First-principles data

Calculations on Ac<sub>2</sub>CaO<sub>4</sub> (No. 139) with N12 yield a calculated electronic band gap of 2.71 eV.
Calculations on LiTi<sub>3</sub> (No. 123) with DFT-r2SCAN (remark: without LO-TO splitting) yield a highest optical phonon frequency at Γ of 312 cm-1.
Calculations on yttrium sulfofluoride (No. 62) (-3% biaxial (001) strain at constant perpendicular cell length) with M08-SO yield a calculated E<sub>g</sub> (direct) of 6.859 eV.
With PBEsol+DMFT, we obtain for In<sub>2</sub>RhLi (No. 225) a calculated electronic band gap of 0.00 eV.